Simulation summary

compound; space group; system; functional; remark; result
perovskite compound SrHfO3; -; (110) thin film at a biaxial misfit strain of +2%, Pnma symmetry, a ≤ b in pseudocubic notation; PBEsol on r2SCAN+rVV10 geometries; not checked against measurements; "a-axis Born effective charge averaged over the Sr atoms 2.51 e; average Z*bb(Sr) 2.51 e; average c-axis Born charge of strontium 2.50 e; a-axis Born effective charge averaged over the Hf atoms 5.74 e; average Z*bb(Hf) 5.74 e; average c-axis Born charge of hafnium 5.67 e"
heavily germanium-doped 3C-SiC (F-43m, doping concentration 1.5×10²¹ cm⁻³, 3.12% C-site substitution); -; periodically doped with neutral impurities, r2SCAN cell parameters from before doping, excluding SOC; TASK on r2SCAN geometries; not checked against measurements; "doped-to-undoped conduction band velocity ratio at the filling level for one electron per dopant, corrected for supercell band folding 1; conduction-band unfolding weight at the nominal Fermi energy for one electron per impurity 90 %; Ge contribution to the conduction band at the energy reached by filling it with one electron per dopant 2.7 %; projected weight of the undoped conduction band on the atom to be replaced, at the level one electron per dopant would reach 0.9 %"
Sr-doped antipolar orthorhombic Pbca ZrO2 with 3.12% Sr on the cation sites and 1.56% charge-compensating O vacancies on the O sites; -; epitaxial constraint: polar phase (111), biaxial strain +2%, orientation of lowest energy for this phase, 1 SQS, Zr31SrO63; PBEsol; not checked against measurements; "pseudocubic short-axis length 5.090 Å; intermediate pseudocubic lattice constant 5.133 Å; maximum pseudocubic lattice parameter 5.306 Å"
monoclinic ZrO2; P21/c; F on O's site next to a vacancy of O, charge 0, spin 1/2, on the O site with 4 Zr at a mean 2.21 Å and the O site with 3 Zr at a mean 2.09 Å, about C1 symmetry, nucleus: Zr with 6 O at 2.09 to 2.26 Å, 3.34 Å from the atom with the most spin; r2SCAN on HSE06 geometries; not checked against measurements; quadrupolar coupling constant of ⁹¹Zr -38.7 MHz
bare m-HfO2(-111) surface; -; "C atom (in C4F5; bonded to 2 F and C, and to O of the surface) of reacted hexafluorobutadiene (split into C4F5 (on Hf and O) and F (on Hf)), at a coverage of 0.76/nm²"; r2SCAN ΔSCF on r2SCAN+rVV10 geometries; "not checked against measurements; other products may be lower"; "BE(C 1s) − BE(C 1s, C bonded to 2 F and C in C4F6 gas) 0.48 eV; initial-state C 1s binding energy shift with respect to C bound to 2 F and another C in gaseous C4F6 1.18 eV; C 1s final-state shift vs. C with 2 F and one C as nearest neighbors in C4F6 vapor -0.70 eV"
layer of (100)-oriented o-Hf0.5Zr0.5O2 with an amorphous SiO2 underlayer; -; "Zr atom (bonded to 7 O at 2.00 to 2.33 Å; 3.0 Å from the defect's centre; 1.1 Å into the orthorhombic Hf0.5Zr0.5O2 from the interface) at interstitial H (charge +1; 1.4 Å into the amorphous SiO2 from the interface) in a stack"; r2SCAN ΔSCF on HSE06 geometries; "atoms' shifts narrowly missed their lab check; one small model of the interface; the alloy is an ordered stand-in"; Zr 3d BE shift vs. the same atom without the defect 0.57 eV
wurtzite ZnO(10-10) (initially clean) at a coverage of 1.5 HCl/nm²; -; removal of one surface atom as H2O(g), 1.34 nm^2 surface supercell; rev-vdW-DF2//r2SCAN+rVV10; "not checked against measurements; an upper bound"; lowest removal energy found among the sites, with any ligands supplied by the surface 1.99 eV
HCHO precursor or reactant on a fluorinated α-Al2O3(0001) surface with 15.3 bridging fluorine atoms per nm²; -; molecular adsorption, coverage 0.73 nm⁻²; r2SCAN+rVV10; -; "shortest nonbonded distance from O of the adsorbed species to Al of the substrate surface 3.23 Å; largest change in d(C–O) from the free to the adsorbed molecule 0.003 Å; largest change in d(C–H) from the free to the adsorbed molecule -0.001 Å"
a-Ta2O5 (4.7 OH/nm²); -; trimethoxy(propyl)silane adsorbed, 1.27 nm² supercell, gas pressure 10 Pa; transition-state theory on ωB97M-V//r2SCAN+rVV10; "not checked against measurements; one patch of a glass that a learned potential made; the slab has a lower form"; log10(θ) at adsorption-desorption equilibrium for the intact molecule, 250 °C, reactions ignored -1.7
short-circuited Rh(111)/ZrO2(001)/Rh(111) capacitor with a polar Pca2_1 film; -; 8-cation-layer monodomain film, abrupt interfaces, face-centered cubic rhodium strained to match, cubic fluorite as the polarization reference; RPBE on r2SCAN+rVV10 geometries; "the same calculation in r2SCAN+rVV10 missed its lab check; includes any change in the interface's bonding"; n-type Schottky barrier for P away from the electrode relative to P toward it -0.35 eV
gas-phase reaction Ru(cymene)(tmm) → Ru(cymene) + tmm; -; cymene: p-cymene, tmm: trimethylenemethane; ωB97M(2)//PBE0-D3(BJ); "not checked against measurements; far from the other functionals; a species has a lower, rearranged form"; enthalpy of reaction at 298 K 560.3 kJ/mol
amorphous In-Ga mixed oxide with a molar In-to-Ga ratio of 1:1; -; "Ga atom (bonded to 5 O; to 4 O without the defect; 3.21 Å from the defect) at interstitial H (charge -1; as H on metal; nearest metals Ga at 1.5 Å, In at 1.9 Å, In at 3.1 Å, Ga at 3.2 Å and Ga at 3.2 Å)"; HSE06 on r2SCAN geometries; "such values missed their lab check; a learned potential made the glass; usually not the lowest form at this charge; the sign means little, as η is near 1"; C_Q(⁷¹Ga) 15.5 MHz
solid Ga2(C2H7N2)2(Me)4 (C2H7N2 has SMILES CN(C)[NH-]); -; P-1 molecular crystal with 1 formula unit in the primitive unit cell; rev-vdW-DF2; -; "crystal density 1.448 g cm⁻³; lowest optical phonon frequency at q = 0 44 1/cm"
the gas-phase dissociative ionization e⁻ + HCHO → CH2 + O⁺ + 2 e⁻; -; -; B2GP-PLYP-D3(BJ)//ωB97X-D3(BJ); not checked against measurements; 0 K thermochemical threshold energy 21.20 eV
dissociation of CF3COOH into CF2C(O)OH and F in the gas phase; -; parent molecule: trifluoroacetic acid; PBE0-D3(BJ)//ωB97X-D3(BJ); not checked against measurements; bond dissociation energy at 0 K 4.81 eV
wurtzite-phase Al0.67Sc0.33N(0001) layer between two platinum (111) contacts held at the same potential; -; 8 cation planes thick, ordered alloy with zigzag chains of the rarer cation, at -1% biaxial strain, fcc Pt strained to fit the film, abrupt single-domain model, at the interface that the polarization points away from; r2SCAN+rVV10; not checked against measurements; "interplanar distance from the film's interfacial cation layer to the nearest electrode plane 2.60 Å; buckling Δz of the first electrode plane 0.42 Å; Q_Bader/A of the electrode's nearer half 0.71 e/nm²; avg. Bader charge, outermost film N -1.81 e; largest outward offset of the film's N from its terminal cation layer 0.51 Å"